Computed values

r²SCAN+rVV10 gives La₂AuInTe₅ [Cmc2₁, No. 36] a mean Bader basin volume (La) of 23.6 Å³, a mean Bader basin volume (Au) of 26.1 Å³, a mean Bader basin volume (In) of 21.7 Å³ and a mean Bader basin volume (Te) of 38.5 Å³.

r²SCAN+rVV10 predicts that MgAl2I8 [C2/m] has a mean Bader basin volume (Mg) of 6.6 Å³, a mean Bader basin volume (Al) of 6.8 Å³ and a mean Bader basin volume (I) of 51.3 Å³.

r²SCAN predicts that Pd4GeSi [Pnma] has a mean Bader basin volume (Pd) of 16.0 Å³, a mean Bader basin volume (Ge) of 13.8 Å³ and a mean Bader basin volume (Si) of 10.1 Å³.

r²SCAN+U gives CaMgMnO4F [C2/c] a mean Bader basin volume (Ca) of 12.0 Å³, a mean Bader basin volume (Mg) of 4.5 Å³, a mean Bader basin volume (Mn) of 7.5 Å³, a mean Bader basin volume (O) of 15.0 Å³ and a mean Bader basin volume (F) of 12.9 Å³.